Computed values

Crystal & Symmetry & System & Functional & Calculated VBM–CBM gap [eV] \\
\hline
NaRbS & P4/nmm & - & hybrid DFT (HSE06) & 3.37 \\
Cu₂Si (101̄0) & P6̄2m & 4.0 Å thick layer & hybrid DFT (HSE06) & 0.00 \\
In₃Rh₂Sc₃ & P6̄2m & - & hybrid DFT (HSE06) & 0.00 \\
ordered HfZr₀.₇₅Ti₀.₂₅O & Cm & - & PBEsol+DMFT & 0.00 \\